We ran r²SCAN on PBEsol geometries on randomly placed Y vacancies in Al3Y in P63/mmc (6.2 per 100 lattice sites, or 25% of the Y sites) (remark: a cell changed shape, which a film might not allow) and found that its rough proportion of the projected density of states (PDOS) at the Fermi energy due to yttrium is 53 % and its rough proportion of the projected density of states (PDOS) at the Fermi energy due to aluminum is 47 %.
We ran DFT-HSE06 on a defect pair of an arsenic antisite on the gallium site and a tin atom occupying a gallium lattice site (As_{Ga}–Sn_{Ga}) in ZB gallium(III) arsenide (charge 0, spin 1/2, about Cs symmetry, nucleus: As with 3 Ga at 2.43 to 2.45 Å and 1 As at 2.51 Å, 2.51 Å from the atom with the most spin, mean of 2 alike) (remark: the isotropic part lacks core polarization; in a test radical the isotropic part was over 25% off the all-electron value) and found that its smallest-magnitude principal value of the ⁷⁵As hyperfine tensor is 78.7 MHz, its intermediate-magnitude principal value of the ⁷⁵As hyperfine tensor is 78.8 MHz and its largest-magnitude principal value of the ⁷⁵As hyperfine tensor is 175 MHz.
We ran rev-vdW-DF2 on the elementary step Al(CH3)F* + * → AlF* + CH3* on Al-terminated NiAl(100) (remark: this method missed its lab check) and found that its E_a from the adsorbed reactant is 0.52 eV.
We ran LC-ωPBE-D3(BJ)/SMD//B3LYP-D4 on the cleavage of the Ge–Ge bond in the Ge cluster model GeH2(GeH3)-GeH3 by aqueous HF2⁻ (no extra explicit H2O, [etchant] = 1 M, direct route, no adduct) (remark: this method missed its lab check; with so few waters the barrier may be far off; ωB97M-V's barriers for Ge and SiGe are far above those from measured etch rates) and found that its Gibbs free energy barrier at 25 °C (largest rise from the reactants or any preceding minimum) is 151.6 kJ mol⁻¹ and its log10(k_Eyring/s⁻¹) per bond at 25 °C with 1 mol/L etchant is -13.8.
We ran DFT-HSE06 on a carbon atom occupying an oxygen lattice site (C_{O}) in sapphire (aluminium oxide) (spin magnetic moments of 0 and 1 μB in charge states +6 and +5, respectively, metastable in charge state +6) (remark: it has rearranged away from the named sites; one charge is never the lowest (negative U); the same atoms are lower as another defect; an unsure charge correction) and found that its trap level E_t − E_v (+5/+6) is 1.05 eV and its trap depth E_c − E_t (+5/+6) is 7.07 eV.
When an O atom (bonded to 2 Ga and 2 Zn; to 1 Ga and 2 Zn without the defect; 3.75 Å from the defect) at an O vacancy (charge +2; the missing O was bonded to 1 Ga and 2 Zn; nearest metals Ga at 1.9 Å, Zn at 2.6 Å, Zn at 3.0 Å, Ga at 3.0 Å and Zn at 3.6 Å) in Ga-Zn-O in the amorphous phase (Ga:Zn at. ratio 1:2) is calculated with DFT-r2SCAN (remark: not checked against measurements; a learned potential made the glass; without the cell's charged background, about 0.2 eV higher per unit of positive charge; with the core hole its sign may differ), the O 1s binding energy shift without final-state effects, relative to the O average in the defect-free film is 0.40 eV and the change in the atom's initial-state O 1s binding energy on introducing the defect is 0.54 eV.
We ran DFT-HSE06 on a zinc atom occupying a cadmium lattice site (Zn_{Cd}) in ordered Mg0.75Cd0.25Te in P-43m (ordered alloy, chemical potentials referenced to the elemental phases) (remark: not checked against measurements) and found that its E_form (E_F at midgap) is -0.01 eV, its lowest-formation-energy charge state at midgap is 0.00 e and its formation energy in the 0 charge state with the Fermi level at the valence band maximum is -0.01 eV.
We ran DFT-HSE06 on a technetium atom occupying a silicon lattice site (Tc_{Si}) in β-trisilicon tetranitride in P6_3/m (charge 0, spin 1/2, about Cs symmetry, nucleus: N with 2 Si at 1.70 to 1.72 Å and 1 Tc at 1.87 Å, 1.87 Å from the atom with the most spin) and found that its ¹⁴N HFC principal value A_ii (lowest in magnitude) is -1.97 MHz, its ¹⁴N A-tensor eigenvalue of intermediate magnitude is -2.68 MHz, its ¹⁴N hyperfine A-tensor eigenvalue with the largest absolute value is -3.75 MHz and its core polarisation term of the ¹⁴N isotropic HFCC is 0.45 MHz.
We ran r²SCAN with semicore states on a Zn atom (bonded to 4 O at 1.91 to 2.04 Å) in amorphous indium gallium zinc oxide with an atomic ratio of In:Ga:Zn = 2:3:1 (pristine structure from quench run 4) (remark: such values missed their lab check; a learned potential made the glass) and found that its C_Q(⁶⁷Zn) is 21.2 MHz.
When Ge on La's site in hexagonal La2O3 in P-3m1 (net spin 1 μB at charge 0 and 0 μB at charge -1, in a metastable form at charge -1) is calculated with HISS (remark: one charge is never the lowest (negative U); one vibration describes it poorly; the host also self-traps holes; such barriers missed their lab check, and real ones can be far lower), the classical hole trapping barrier from configuration-coordinate potential energy curves, defect charge -1 before capture is 0.86 eV and the nonradiative hole capture barrier in the Marcus approximation, charge state -1 before capture is 0.32 eV.
When a defect pair of a sulfur atom occupying an oxygen lattice site and a lithium interstitial defect (S_{O}–Li_{i}) in α-quartz silicon dioxide (net spin moment: 0 μB for charge +1, 1 μB for charge 0) is calculated with HISS (remark: one charge is never the lowest (negative U); the pair isn't bound at some charges; one vibration describes it poorly; such values missed their lab check), the Huang–Rhys factor on the q = +1 potential energy surface, starting from the q = 0 structure is 97, the effective phonon frequency ħΩ for charge state +1 in the +1/0 configuration coordinate diagram is 49 meV, the effective phonon frequency ħΩ for charge state 0 in the +1/0 configuration coordinate diagram is 36 meV and the luminescence band width at 0 K for capture of a hole by the defect with charge 0 is 0.64 eV.
We ran rev-vdW-DF2 on an ordered monolayer of the phosphonic acid C11H26NO3P (R-PO(OH)2 → RPO3H* + ½ H2, R = 11-aminoundecyl) on pristine TiN(100) (2-molecule cell, 3.2 molecules/nm²) and found that its number of gauche defects in the tails is 0 per cell, its average number of bonds to the surface is 2 per molecule and its average adsorbate–substrate bond length d(O–Ti) is 2.08 Å.
When the band of the N-C stretch of CH3 bonded to N (mixed with the C-C stretch of CH3 bonded to C; the lower in wavenumber of 2 such; 3 modes per cell) at the reacting site after the step Hf(NEtMe)4 → Hf(NEtMe)3* + NEtMe* on clean p(2×2)-reconstructed Si(100) surface with asymmetric dimers (cell covering 1.2 square nanometres) is calculated with rev-vdW-DF2 (remark: not checked against measurements; the product may have lower forms), the out-of-plane IR intensity per cell is 16 km/mol.
We ran r²SCAN+rVV10 on the reaction Cl* + H* → HCl(g) (recombinative desorption) at neighbouring atoms of two dimers in one row (Ge-Cl and Ge-H) on otherwise H-covered Ge(001)-2×1, strained by −1.5% in its plane (2.48 nm² cell) (remark: not checked against measurements) and found that its ΔE_rxn (separated products) is 2.36 eV, its reaction energy to the adsorbed products, before desorption is 2.12 eV and its energy cost of desorbing the gaseous product from the surface is 0.24 eV.
When Cl on O's site next to Y on Zr's site in monoclinic ZrO2 in P21/c (charge 0, on the O site with 3 Zr at 2.05 to 2.16 Å, atom: Y with 6 O at 2.17 to 2.35 Å and 1 Cl at 2.69 Å, part of the defect) is calculated with PBEsol ΔSCF on r²SCAN geometries (remark: such values missed their lab check, which had only other elements), the Y 3d XPS chemical shift vs. Y on the Zr site (q = -1) is 0.44 eV.
We ran PBEsol on r²SCAN geometries on gold interstitial in amorphous HfO2 (charge state +3, E_F at midgap, averaged over the lowest-energy site of each cell) (remark: not checked against measurements; a learned potential made the glass; the glass settled further in some cells) and found that its heat of solution relative to bulk Au is 4.88 eV and its insertion energy relative to an isolated Au atom is 1.15 eV.